Calculations on SnGe (space group Cm) (on the lattice of AlGe) with HSE06 yield an average DOS within approximately ±0.2 eV of the Fermi level of 0.392 states/eV per atom and a mean Fermi speed of 11.94 10⁵ m/s.

Calculations on SrMg2Ti2O7 (space group Imm2) (at 4 GPa) with HSE06 yield a calculated VBM–CBM gap of 3.78 eV.

With PET-MAD-S 1.6 (machine-learned potential), we obtain for Ag1 Al1 Zr2 (space group Pmm2) (remark: doubtful: it relaxed to a cell whose proportions differ from the given one's by over 8%) a cell volume per atom of 19.5 Å³/atom.

Calculations on Cs3 F1 O4 Te1 (space group P-43m) (+3% equibiaxial strain in (111)) with r2SCAN+D4 (remark: without LO-TO splitting) yield a highest-frequency Γ mode without LO–TO splitting of 792 1/cm.